First-principles data

According to band alignment (HSE06, as a correction to r2SCAN+rVV10), a (0001)-oriented rhombohedral LiLuS2 surface in #166 (against: Si) has a barrier for electrons from silicon by HSE06 of 2.29 eV, a barrier for holes from silicon by HSE06 of -0.49 eV and a limiting barrier from silicon by HSE06 of -0.49 eV.
According to band alignment (HSE06, as a correction to r2SCAN+rVV10), a (001)-oriented monoclinic Li2ZrS3 surface in #12 (against: Si) (remark: about 1.3 eV less on a face of like energy) has a barrier for electrons from silicon by HSE06 of 1.75 eV.